Calculated properties

BH$_{2}$P (P3m1) by r2SCAN+rVV10 => D$_{calc}$ 1.69 g/cm^3, energy above the lowest-energy combination of other phases -11 meV/atom, cohesive energy of the solid 3.89 eV/atom
Li5Sc4WIr4CuSn5 (I-4) by r2SCANh => static ε$_{r}$ 26.9
FeSbSn (P4/mbm) by r²SCAN => shear modulus 36 GPa, Young modulus 93 GPa
BBeCN$_{3}$ (P1) by the Bethe-Salpeter equation (on r2SCAN's bands) => BSE binding energy of the lowest singlet exciton 0.433 eV, energy of the first bright exciton relative to the lowest singlet exciton 0.000 meV, offset above S$_{1}$ of the lowest singlet exciton that is not optically dark 0.000 meV, total oscillator strength of the first bright excitonic transition 3.14 per nm³, first bright exciton's oscillator strength in its most strongly absorbed polarisation 9.4 per nm³, exciton singlet–triplet splitting 111.7 meV
Ca$_{4}$Pb$_{3}$Tl (Im$\bar{3}$m) by GGA-PBEsol => shear modulus 9 GPa, Young modulus 26 GPa
LiCdIn2 (P4/mmm), (111) surface by r²SCAN => surface formation energy 0.47 J m-2
BaNi$_{9}$P$_{5}$ (P6$_{3}$/mmc) by r²SCAN => E$_{f}$ -0.71 eV/atom
As$_{9}$CaCo$_{5}$FeNa$_{2}$Ti$_{3}$W$_{3}$ (P31m), temperature: 300 by r²SCAN => r2SCAN-BTE phonon thermal conductivity at 300 K, maximised over all directions 9.74 W m⁻¹ K⁻¹, mean κ$_{lat}$ at 300 K with no phonon–isotope scattering (r2SCAN phonon BTE) 7.24 W m⁻¹ K⁻¹, four-phonon contribution to the total scattering rate of heat-carrying phonons at 300 K (BTE, r2SCAN) 3.6 %, thermal-conductivity-weighted median phonon mean free path at 300 K from r2SCAN BTE calculations 39.7 nm, lattice thermal conductivity along the a axis at 300 K from the Boltzmann transport equation with r2SCAN 9.74 W m⁻¹ K⁻¹, b-axis lattice thermal conductivity at 300 K from the Boltzmann transport equation with r2SCAN 9.74 W m⁻¹ K⁻¹
Mn$_{2}$N$_{4}$WZn (P$\bar{4}$2m) by HSE => site magnetic moment (max.) 3.92 μB, saturation magnetisation μ_0M_s 0.00 T, E(lowest non-FM order) − E(FM) -204 meV per magnetic atom
CuNiP$_{4}$ (P2/m) by r²SCAN => D$_{calc}$ 4.69 g/cm^3, energy above the lowest-energy combination of other phases 144 meV/atom, cohesive energy of the solid 3.84 eV/atom, DOS at E$_{F}$ 0.34 per eV per atom
Bi$_{2}$Ti$_{2}$O$_{7}$ (bismuth pyrotitanate) (Fd$\bar{3}$m) by G0W0 with spin-orbit coupling => calculated band gap 3.59 eV; vs lab value: band gap 3.0 eV
Cs4GaAlBi4 (P2_1/m) by r²SCAN => E$_{f}$ -0.47 eV/atom